First-principles data

We ran HSE06-D3(BJ)//r²SCAN+rVV10 on an inhibitor layer of aniline (bound by aniline + OH* → C6H6N* + H2O) on hydroxylated wurtzite ZnO(0001), with 5.6 bridging OH per nm² (1.44 nm² cell) (remark: r2SCAN+rVV10 missed its lab check on layers' densities and losses; the full layer is unfavourable at 200 °C and 100 Pa) and found that its saturation coverage θ_sat (filled until no sites remain or further molecules gain over 0.8 eV less than the first) is 4.9 molecules per nm².